We ran r2SCAN on a (041)-oriented surface of monoclinic barium gadolinium chloride BaGdCl5 [C2/c] and found that its surface energy is 0.3 J/m².
When cubic mercury indium oxide HgIn2O4 [Fd-3m] is calculated with r2SCAN, the bulk modulus is 142 GPa.
We ran r2SCAN on Hf4ZrC5 [I4/m] and found that its width of the hyperbolic range of photon energy is 0.00 eV, its chroma C* is 4, its lightness L* is 72, its redness a* is 1, its yellowness b* is 4 and its least plasma energy over polarisations is 3.58 eV.
We ran strained cells' levels (r2SCAN, without spin-orbit coupling) on orthorhombic ordered MgTe0.25Se0.5S0.25 [Pmn21] (temperature: 600, bands: hse06, carriers: holes, doping: 19) and found that its holes' deformation potential is 2.0 eV.